DFT results

Calculations on Na3PO4 (space group I-42m) with r2SCAN+rVV10 yield a lowest optical phonon frequency at Γ of 127 cm^-1 and a highest Γ-point phonon frequency including LO–TO splitting of 1084 cm^-1. Calculations on Tl4Al3Ge3O12Cl (space group P21) with r2SCAN yield an atomic volume of 18.3 Å³/atom. Calculations on Ga₂Ra₃Se₆ (space group C2/c, monoclinic) with r2SCAN+rVV10 with independent particles and HSE06's gap, at 589 nm yield a double refraction at 589 nm (if that is longer than the direct-gap wavelength) of 0.086 and a real part of the refractive index at 589 nm (provided the direct gap exceeds the photon energy) of 2.48. Calculations on PdAgRb₂Cl₅ (space group I4mm, tetragonal) with a calculation of effective masses (r2SCAN on HSE06's structure, without spin-orbit coupling) yield a hole effective mass in the lightest direction of 0.63 m₀, a maximum eigenvalue of the hole effective-mass tensor of 2.33 m₀, an energy separation between the highest and second-highest valence bands at the VBM k-point of 0.89 eV, a smallest vertical gap to the next band up among states near the conduction band edge of 3.25 eV, a minimum splitting between the top two valence bands near the VBM of 0.79 eV and a m*_max (electrons and holes, all directions, r²SCAN) of 5.44 m₀. Calculations on Be₂SrN₂ (space group I4/mcm, tetragonal) with r2SCAN yield a maximum eigenvalue of the hole effective-mass tensor of 13.17 m₀, an energy separation between the highest and second-highest valence bands at the VBM k-point of 0.48 eV, a smallest vertical gap to the next band up among states near the conduction band edge of 1.13 eV, a minimum splitting between the top two valence bands near the VBM of 0.10 eV, an abs(Ec↑ − Ec↓) of 0.00 eV and a splitting between the spin-up and spin-down valence band maxima of 0.00 eV. Calculations on Pb₂Na₂O₃ (space group R3c, rhombohedral) with r2SCAN yield an effective mass of electrons of 0.93 m₀. With r2SCAN+rVV10, we obtain for ordered K₀.₅Na₀.₅Cl (space group I4₁/amd, tetragonal) an εs of 8.2. Calculations on MgCa₅Se (space group R3m, rhombohedral) with r2SCAN yield an E_f of -0.57 eV per atom.